| crystal | system | theory | remark | total resistivity of the metal filling a 8 nm wide trench [μΩ cm] | total resistivity of the metal filling a 10 nm wide trench [μΩ cm] | total resistivity of the metal filling a 15 nm wide trench [μΩ cm] | total resistivity of the metal filling a 20 nm wide trench [μΩ cm] | total resistivity of the metal filling a 50 nm wide trench [μΩ cm] |
|---|---|---|---|---|---|---|---|---|
| polycrystalline bcc Mo interconnect line with no liner | depth-to-width ratio 2, at 295 K, specularity p = 0, grain length equal to conductor width | r2SCAN + a Boltzmann-Landauer line model | not checked against measurements; some of the line model's inputs missed their lab checks; the grain boundaries' resistance may not be converged | 22.7 | 19.2 | 14.5 | 12.2 | 8.01 |